Task: estimate the transition-state theory on rev-vdW-DF2//r2SCAN+rVV10 result for the reaction O-H* + RuO4 → O-RuO3(OH)* at a full inhibitor layer of trimethoxy(propyl)silane (bound by Si(nPr)(OMe)3 + H* → SiC5H13O2* + CH4O; 2.8 per nm²) on amorphous SiO₂ surface bearing 4.1 OH groups per nm² (1.45 nm² supercell, gas pressure 10 Pa) (remark: not checked against measurements; an unconfirmed saddle; one patch of a glass that a learned potential made; the product can fall back, so it assumes a further step that takes 1 s; the slab has a lower form; with estimated vibrations).
Answer: log10 of the net rate per site in s⁻¹ at 150 °C, ignoring competing reactions -30.8, log10 of the net rate per site in s⁻¹ at 250 °C, ignoring competing reactions -27.2 and log10 of the net rate per site in s⁻¹ at 350 °C, ignoring competing reactions -24.8

Task: estimate the transition-state theory on HSE06-D3(BJ)//r2SCAN+rVV10 result for the reaction N-H* + MoO2Cl2 → N-MoO2Cl* + HCl at a full inhibitor layer of trichloro(propyl)silane (bound by Si(nPr)Cl3 + H* → SiC3H7Cl2* + HCl; 2.6 per nm²) on amorphous Si3N4 with 4.3 NH2 and 4.3 NH per nm² (1.16 nm² cell, gas at 10 Pa) (remark: not checked against measurements; from a constrained structure, not a true saddle; its edge-sharing tetrahedra may be unusually reactive; one patch of a glass that a learned potential made; the products lie above the transition state; the slab has a lower form; with estimated vibrations).
Answer: log10 of the net rate per site in s⁻¹ at 250 °C, ignoring competing reactions -3.0, log10 of the net rate per site in s⁻¹ at 400 °C, ignoring competing reactions -2.4 and log10 of the net rate per site in s⁻¹ at 550 °C, ignoring competing reactions -2.0

Q: What does transition-state theory on HSE06-D3(BJ)//r2SCAN+rVV10 give for the reaction Mo(CO)6 → Mo(CO)5* + CO at a full inhibitor layer of benzenethiol (bound by PhSH + OH* → C6H5S* + H2O; 2.7 per nm²), less one molecule per cell, on amorphous Al₂O₃ surface bearing 7.2 OH groups per nm² (1.11 nm² supercell, gas pressure 10 Pa) (remark: not checked against measurements; one patch of a glass that a learned potential made; the slab has a lower form; with estimated vibrations)?
A: The log10 of the net rate per site in s⁻¹ at 150 °C, ignoring competing reactions is -11.8, the log10 of the net rate per site in s⁻¹ at 250 °C, ignoring competing reactions is -9.7 and the log10 of the net rate per site in s⁻¹ at 350 °C, ignoring competing reactions is -8.2.

Task: estimate the transition-state theory on optB88-vdW//r2SCAN+rVV10 result for the reaction HfCp(NMe2)3 → C11H22HfN3* + H* (by C-H scission; HfCp(NMe2)3 = (cyclopentadienyl)tris(dimethylamido)hafnium) at a full inhibitor layer of isopropanol (bound by iPrOH → C3H7O* + ½ H2; 4.0 per nm²) on pristine W(110) (1.48 nm² supercell, gas pressure 10 Pa) (remark: not checked against measurements; assumes that the H is carried off; the top may be a constrained point on the way into the layer; with estimated vibrations).
Answer: log10 of the net rate per site in s⁻¹ at 150 °C, ignoring competing reactions -20.8, log10 of the net rate per site in s⁻¹ at 250 °C, ignoring competing reactions -18.2 and log10 of the net rate per site in s⁻¹ at 350 °C, ignoring competing reactions -16.4

Q: What does transition-state theory on rev-vdW-DF2//r2SCAN+rVV10 give for the reaction Ru(tmm)(CO)3 → Ru(tmm)(CO)2* + CO* (Ru(tmm)(CO)3 = tricarbonyl(trimethylenemethane)ruthenium) at a full inhibitor layer of pentanenitrile (bound by BuCN → C5H8N* + ½ H2; 2.5 per nm²) on pristine Ru(0001) (1.57 nm² supercell, gas pressure 10 Pa) (remark: not checked against measurements; from a constrained structure, not a true saddle; the inhibitors move aside, over an unknown barrier; the product can fall back, so it assumes a further step that takes 1 s; the top may be a constrained point on the way into the layer; with estimated vibrations)?
A: The log10 of the net rate per site in s⁻¹ at 150 °C, ignoring competing reactions is -8.3, the log10 of the net rate per site in s⁻¹ at 250 °C, ignoring competing reactions is -9.2 and the log10 of the net rate per site in s⁻¹ at 350 °C, ignoring competing reactions is -10.0.

Task: estimate the transition-state theory on rev-vdW-DF2//r2SCAN+rVV10 result for the reaction SiMe2(nBu)(NMe2) → SiMe2(nBu)* + NMe2* (SiMe2(nBu)(NMe2) = butyl(dimethylamino)dimethylsilane) on clean TiN(100) (1.16 nm² supercell, gas pressure 10 Pa) (remark: this method missed its lab check on sticking probabilities; crowded by its periodic images; the product can fall back, so it assumes a further step that takes 1 s; with estimated vibrations).
Answer: log10 of the net rate per site in s⁻¹ at 150 °C, ignoring competing reactions -13.4, log10 of the net rate per site in s⁻¹ at 250 °C, ignoring competing reactions -14.2, log10 of the net rate per site in s⁻¹ at 350 °C, ignoring competing reactions -14.8 and log10 of the net rate per site in s⁻¹ at 450 °C, ignoring competing reactions -15.1

Q: What does transition-state theory on optB88-vdW//r2SCAN+rVV10 give for the reaction OH* + MeSO3H → O3SMe* + H2O (MeSO3H = methanesulfonic acid) on amorphous HfO₂ surface bearing 6.7 OH groups per nm² (1.19 nm² supercell, gas pressure 10 Pa) (remark: r2SCAN+rVV10 missed its lab check on sticking probabilities; no saddle was found; one patch of a glass that a learned potential made; other bonds change too; with estimated vibrations)?
A: The log10 of the net rate per site in s⁻¹ at 150 °C, ignoring competing reactions is 4.4, the log10 of the net rate per site in s⁻¹ at 250 °C, ignoring competing reactions is 4.1, the log10 of the net rate per site in s⁻¹ at 350 °C, ignoring competing reactions is 3.2 and the log10 of the net rate per site in s⁻¹ at 450 °C, ignoring competing reactions is 3.1.